DFT results

CsNa₂TaSe₄ (I-42m) by AM05 => formation energy from the elements -1.09 eV per atom
Cd₃SbI₃ (Pm-3m) by PET-OMat-S (machine-learned potential) => formation energy from the elements -0.35 eV per atom
C₂H₆Cl₅SeTa (Cmc2₁) by rVV10 => formation energy from the elements -0.74 eV per atom
tetragonal iron disilicide by MACE-MPA-0 (machine-learned potential) => formation energy from the elements -0.39 eV per atom; vs measured: formation enthalpy -77.8 kJ/mol, or -0.269 eV/atom (tetragonal)
Nb₂WTiO₈ (Cmmm) by DFT-PBEsol => formation energy from the elements -2.55 eV per atom
LuBiH₂O₂S₂ (Pm) by LAK (remark: doubtful: it includes the strain energy of another functional's geometry) => formation energy from the elements -1.55 eV per atom
B₃Al₅As₃Sb₅ (R3m) by PET-MAD-S 1.6 (machine-learned potential) => formation energy from the elements 0.02 eV per atom
MnFe₃Al₄ (P4/mmm) by DFT (LDA) => formation energy from the elements -0.37 eV per atom